First-principles data

Crystal	Symmetry	Method	Result	experiment
Li3ZnMoO5	P-1	r2SCAN	calculated density 4.76 g cm⁻³; E_hull (compound itself excluded from the hull) 53 meV atom⁻¹; cohesive energy of the solid 4.68 eV/atom	-
sodium lithium aluminum telluride (NaLiAl2Te4)	#82	r2SCAN+rVV10	calculated density 3.88 g cm⁻³; E_hull (compound itself excluded from the hull) 21 meV atom⁻¹; cohesive energy of the solid 3.33 eV/atom	-
barium magnesium germanide (BaMgGe4)	#191	r2SCAN	calculated density 5.35 g cm⁻³; E_hull (compound itself excluded from the hull) 168 meV atom⁻¹; cohesive energy of the solid 3.45 eV/atom; DOS(EF) 0.36 per eV per atom	-
calcium gallium niobium oxide (Ca2GaNbO6)	#146	r2SCAN	calculated density 4.86 g cm⁻³; E_hull (compound itself excluded from the hull) 4 meV atom⁻¹; cohesive energy of the solid 6.00 eV/atom	-
intermetallic Ta2Co	#140	r2SCAN+rVV10	calculated density 15.36 g cm⁻³; E_hull (compound itself excluded from the hull) -47 meV atom⁻¹; cohesive energy of the solid 7.41 eV/atom; DOS(EF) 0.78 per eV per atom	-
NaKB2O4	#148	r2SCAN	calculated density 2.45 g cm⁻³; E_hull (compound itself excluded from the hull) 21 meV atom⁻¹; cohesive energy of the solid 5.62 eV/atom	-
LiHS	#129	r2SCAN	calculated density 1.29 g cm⁻³; E_hull (compound itself excluded from the hull) 31 meV atom⁻¹; cohesive energy of the solid 3.13 eV/atom	LiHS (P42/mmc): density = 1.38 g/cm³
NBrO3	#5	r2SCAN+D4	calculated density 2.85 g cm⁻³; E_hull (compound itself excluded from the hull) 123 meV atom⁻¹	-